We ran optB86b-vdW on a PtSe₂ monolayer on a polar single-layer CuBiP₂S₆ substrate (√3×√3 on 1×1, rotated 30°, polar layer strained to match, dipole switched from pointing away from PtSe₂ to pointing toward it) (remark: not checked against measurements; sensitive to the choice of valence shells) and found that its energy difference per unit area (final minus initial) is -1.83 meV Å⁻².

We ran rev-vdW-DF2 on monolayer BN on a polar monolayer of CuBiP2Se6 (√7×√7 on 1×1 cells, rotated by 19°, the polar layer strained to fit, as the polar layer's dipole switches from away from BN to toward it) (remark: not checked against measurements; sensitive to the choice of valence shells) and found that its energy difference per unit area (final minus initial) is -0.69 meV Å⁻².

We ran rev-vdW-DF2 on monolayer InSe on a polar monolayer of α-In2Se3-type Ga2Te3 (1×1 on 1×1 cells, the polar layer strained to fit, as the polar layer's dipole switches from away from InSe to toward it) (remark: not checked against measurements; rough, as the gap is nearly or fully closed; sensitive to the choice of valence shells) and found that its energy difference per unit area (final minus initial) is 0.73 meV Å⁻².

We ran r2SCAN+rVV10 on monolayer HfSe2 on a polar monolayer of α-In2Se3-type Al2Se3 (1×1 on 1×1 cells, the polar layer strained to fit, as the polar layer's dipole switches from away from HfSe2 to toward it) (remark: not checked against measurements; rough, as the gap is nearly or fully closed) and found that its energy difference per unit area (final minus initial) is 0.45 meV Å⁻², its electrostatic potential step change, top minus bottom vacuum is 3.834 V, its shift of the HfSe₂ valence band maximum relative to that of the polar layer is -1.904 eV, its shift of the HfSe₂ conduction band minimum relative to that of the polar layer is -1.789 eV and its atom-averaged electrostatic potential shift, HfSe₂ minus polar layer is 1.886 V.